DFT results

r²SCAN on HSE06 geometries gives the indium–lithium complex (In(Ga)–Li(Ga)) in monoclinic Ga₂O₃ (charge -1, spin 1/2, on the Ga site with 4 O at a mean 1.84 Å and the Ga site with 6 O at a mean 2.00 Å, about C1 symmetry, nucleus: O with 2 Ga at 1.78 to 1.84 Å and 1 Li at 1.83 Å, 2.77 Å from the atom with the most spin) an oxygen-17 quadrupole coupling constant (QCC) of -4.91 MHz and an integrated spin magnetization in the atom's Voronoi volume of 0.104 electrons.